Task: estimate the DFT (r2SCAN) result for ordered Sc₂Se₂.₅S₀.₅ (C2/m).
Answer: 1D u_rms(Sc) at 298 K 0.095 Å, 1D u_rms(Se) at 298 K 0.096 Å and 1D u_rms(S) at 298 K 0.087 Å

Q: What does r2SCAN+U give for rutile CoF₂?
A: The 1D u_rms(Co) at 298 K is 0.082 Å and the 1D u_rms(F) at 298 K is 0.109 Å.

Q: What does DFT (r2SCAN) give for RbZn₂HP₂O₈ (P1̄)?
A: The 1D u_rms(Rb) at 298 K is 0.148 Å, the 1D u_rms(Zn) at 298 K is 0.114 Å, the 1D u_rms(H) at 298 K is 0.167 Å, the 1D u_rms(P) at 298 K is 0.108 Å and the 1D u_rms(O) at 298 K is 0.142 Å.

Q: What does r2SCAN+U give for BaMnAlF7 (C2/c)?
A: The 1D u_rms(Ba) at 298 K is 0.098 Å, the 1D u_rms(Mn) at 298 K is 0.100 Å, the 1D u_rms(Al) at 298 K is 0.084 Å and the 1D u_rms(F) at 298 K is 0.119 Å.

Task: estimate the r2SCAN+rVV10 result for Na3GdBr6 (P21/c).
Answer: 1D u_rms(Na) at 298 K 0.209 Å, 1D u_rms(Gd) at 298 K 0.134 Å and 1D u_rms(Br) at 298 K 0.174 Å

Q: What does r2SCAN+rVV10 give for Rb₆I₅ (C2/m)?
A: The 1D u_rms(Rb) at 298 K is 0.217 Å and the 1D u_rms(I) at 298 K is 0.208 Å.

Task: estimate the r2SCAN+rVV10 result for ordered Sn₀.₁₂₅Ge₀.₈₇₅Te (R3m).
Answer: 1D u_rms(Sn) at 298 K 0.113 Å, 1D u_rms(Ge) at 298 K 0.121 Å and 1D u_rms(Te) at 298 K 0.106 Å

Task: estimate the r2SCAN+U result for WTiO₄ (P2/m).
Answer: 1D u_rms(Ti) at 298 K 0.079 Å, 1D u_rms(W) at 298 K 0.058 Å and 1D u_rms(O) at 298 K 0.074 Å

Task: estimate the DFT (r2SCAN) result for Fe₂BaAs₂ (I4/mmm).
Answer: 1D u_rms(Ba) at 298 K 0.105 Å, 1D u_rms(Fe) at 298 K 0.091 Å and 1D u_rms(As) at 298 K 0.089 Å

Task: estimate the DFT (r2SCAN) result for NiAs-type MnSb (P6₃/mmc).
Answer: 1D u_rms(Mn) at 298 K 0.095 Å and 1D u_rms(Sb) at 298 K 0.093 Å

Task: estimate the DFT (r2SCAN) result for zinc blende AlP (F4̄3m).
Answer: 1D u_rms(Al) at 298 K 0.083 Å and 1D u_rms(P) at 298 K 0.079 Å

Task: estimate the DFT (r2SCAN) result for Cr₂V₂C₃ (C2/m).
Answer: 1D u_rms(V) at 298 K 0.054 Å, 1D u_rms(Cr) at 298 K 0.059 Å and 1D u_rms(C) at 298 K 0.060 Å

Task: estimate the r2SCAN+U result for FeSr₂SbO₆ (P2₁/c).
Answer: 1D u_rms(Sr) at 298 K 0.082 Å, 1D u_rms(Fe) at 298 K 0.062 Å, 1D u_rms(Sb) at 298 K 0.051 Å and 1D u_rms(O) at 298 K 0.091 Å

Task: estimate the DFT (r2SCAN) result for Al₄La (I4/mmm).
Answer: 1D u_rms(La) at 298 K 0.094 Å and 1D u_rms(Al) at 298 K 0.103 Å

Task: estimate the r2SCAN+U result for MnCaSi₂O₆ (C2/c).
Answer: 1D u_rms(Ca) at 298 K 0.091 Å, 1D u_rms(Mn) at 298 K 0.077 Å, 1D u_rms(Si) at 298 K 0.065 Å and 1D u_rms(O) at 298 K 0.084 Å

Task: estimate the DFT (r2SCAN) result for PdSn (Pnma).
Answer: 1D u_rms(Pd) at 298 K 0.089 Å and 1D u_rms(Sn) at 298 K 0.085 Å

Task: estimate the r2SCAN+rVV10 result for CeCsS₂ (R3̄m).
Answer: 1D u_rms(Cs) at 298 K 0.134 Å, 1D u_rms(Ce) at 298 K 0.088 Å and 1D u_rms(S) at 298 K 0.100 Å

Q: What does DFT (r2SCAN) give for Rh₆Ti₂B (Fm3̄m)?
A: The 1D u_rms(Ti) at 298 K is 0.072 Å, the 1D u_rms(Rh) at 298 K is 0.061 Å and the 1D u_rms(B) at 298 K is 0.068 Å.

Q: What does DFT (r2SCAN) give for MgSbF₆ (R3̄)?
A: The 1D u_rms(Mg) at 298 K is 0.095 Å, the 1D u_rms(Sb) at 298 K is 0.090 Å and the 1D u_rms(F) at 298 K is 0.137 Å.

Q: What does DFT (r2SCAN) give for chalcopyrite-type LiPN₂?
A: The 1D u_rms(Li) at 298 K is 0.101 Å, the 1D u_rms(P) at 298 K is 0.051 Å and the 1D u_rms(N) at 298 K is 0.064 Å.

Q: What does r2SCAN+U give for FeMg₂O₄ (Cmmm)?
A: The 1D u_rms(Mg) at 298 K is 0.070 Å, the 1D u_rms(Fe) at 298 K is 0.052 Å and the 1D u_rms(O) at 298 K is 0.065 Å.

Q: What does DFT (r2SCAN) give for HfMnCuS₄ (Imma)?
A: The 1D u_rms(Cu) at 298 K is 0.107 Å, the 1D u_rms(Mn) at 298 K is 0.096 Å, the 1D u_rms(Hf) at 298 K is 0.096 Å and the 1D u_rms(S) at 298 K is 0.091 Å.

Task: estimate the r2SCAN+rVV10 result for Al₂GaTe₃ (C2/m).
Answer: 1D u_rms(Ga) at 298 K 0.124 Å, 1D u_rms(Al) at 298 K 0.126 Å and 1D u_rms(Te) at 298 K 0.123 Å

Q: What does r2SCAN+rVV10 give for KAl₂(PO₄)₂(OH)·4H₂O (Pba2)?
A: The 1D u_rms(K) at 298 K is 0.128 Å, the 1D u_rms(Al) at 298 K is 0.074 Å, the 1D u_rms(H) at 298 K is 0.169 Å, the 1D u_rms(P) at 298 K is 0.070 Å and the 1D u_rms(O) at 298 K is 0.098 Å.